| Crystal | Space group | Case | Functional | Result |
|---|---|---|---|---|
| Mg3ZnSe4 | P3m1 | - | LDA | frequency of the lowest Γ-point optical mode (negative values denote imaginary frequencies) 35.84 cm-1; average ε∞ 5.375; n_avg (long-wavelength limit, mean over directions) 2.318 |
| alumina (Al2O3) | P-4m2 | - | rigid-ion Morse (force field) | frequency of the lowest Γ-point optical mode (negative values denote imaginary frequencies) -279.4 cm-1 |
| Pb3HfTi2O9 | Cmmm | - | SevenNet-0+D3(BJ) (machine-learned potential) | frequency of the lowest Γ-point optical mode (negative values denote imaginary frequencies) -175.7 cm-1 |
| Rb2SnPbI6 | P4/mmm | - | PET-MAD-S 1.6 (machine-learned potential) | frequency of the lowest Γ-point optical mode (negative values denote imaginary frequencies) -30.42 cm-1 |
| LiCaMg2 | P4/mmm | +3.6% (001) biaxial strain, out-of-plane dimension fixed | PBEsol | frequency of the lowest Γ-point optical mode (negative values denote imaginary frequencies) 145.9 cm-1 |
| RuCuAl4 | P4/nmm | ε_biax = -2% in the (001) plane | PBE | frequency of the lowest Γ-point optical mode (negative values denote imaginary frequencies) 63.09 cm-1 |
| W2Re | Fmmm | - | PET-MAD-S 1.6 (machine-learned potential) | frequency of the lowest Γ-point optical mode (negative values denote imaginary frequencies) 86.21 cm-1 |
| ordered CdS0.6Se0.4 | R3m | - | r2SCAN | frequency of the lowest Γ-point optical mode (negative values denote imaginary frequencies) 25.04 cm-1 |
| ordered InSe0.5S0.5 | R3m | uniaxially strained by +0.75% along [0001] | PET-OMat-S+D3(BJ) (machine-learned potential) | frequency of the lowest Γ-point optical mode (negative values denote imaginary frequencies) 44.75 cm-1 |
| Ga4PAsSb2 | Pm | - | SevenNet-l3i5 (machine-learned potential) | frequency of the lowest Γ-point optical mode (negative values denote imaginary frequencies) 57.80 cm-1 |
| hexagonal La2O2S | P-3m1 | -0.75% biaxial strain in the (0001) plane | RPBE | frequency of the lowest Γ-point optical mode (negative values denote imaginary frequencies) 101.9 cm-1 |
| thallium gallium telluride (TlGaTe2) | I4/mcm | - | r2SCAN | frequency of the lowest Γ-point optical mode (negative values denote imaginary frequencies) 14.94 cm-1 |
| wurtzite Si0.5Ge0.5 | - | uniaxially strained by -1.2% along [0001] | LDA | frequency of the lowest Γ-point optical mode (negative values denote imaginary frequencies) 68.71 cm-1 |
| IrMnCoSi | F-43m | - | PBEsol | frequency of the lowest Γ-point optical mode (negative values denote imaginary frequencies) 202.8 cm-1 |
| chalcopyrite cadmium germanium arsenide | - | - | PBEsol | frequency of the lowest Γ-point optical mode (negative values denote imaginary frequencies) 42.53 cm-1 |
| ordered ZnS0.6Te0.4 | R3m | - | Stillinger-Weber (force field) | frequency of the lowest Γ-point optical mode (negative values denote imaginary frequencies) 43.91 cm-1 |